Simulation summary

At the PBEsol level, intermetallic Hf6RhGa2 in P-62m, no. 189 shows a DOS within ~0.2 eV of EF of 0.993 states/eV per atom.
At the HISS level, C10F8 in P2_1/c, no. 14 (uniaxially strained by +2.4% along [010], zero transverse strain) (remark: doubtful) shows a hole effective mass (harmonic mean over directions) of 7.942 m_0.
According to mBJ, the barium indium oxide BaIn4O7 in Pmmn, no. 59 has a CBM effective mass of 0.39 m_0.
At the MACE-MPA-0 (machine-learned potential) level, Lu2ScAlO6 in C2/m (+1.5% uniaxial strain along [010]) shows an E_strained − E_unstrained of 1.834 meV/atom and a uniaxial stress (tension positive) of 3.475 GPa.
According to HSE06, intermetallic Fe5Ni6Al in Immm, no. 71 (-0.75% uniaxial strain parallel to [001]) has a net magnetic moment μ of 1.57 μB per atom.
According to SevenNet-l3i5 (machine-learned potential), RbKInSb in P-6m2 has a stiffness matrix element C11 of 17.60 GPa, a stiffness matrix element C12 of 21.87 GPa, a stiffness matrix element C13 of 10.51 GPa, a stiffness matrix element C33 of 20.55 GPa and a stiffness matrix element C44 of 7.33 GPa.
According to LDA, cobalt mononitride in P-6m2, no. 187 (remark: doubtful: it includes the strain energy of another functional's geometry) has an energy difference ΔE with respect to the zincblende phase of 448.6 meV/atom.
According to PET-OMat-S (machine-learned potential), intermetallic YNi4Cd in F-43m, no. 216 (+0.5% isotropic strain within the (001) plane) has an E_strained − E_unstrained of 0.447 meV/atom and an average of the two in-plane principal stresses (tension taken as positive) of 0.980 GPa.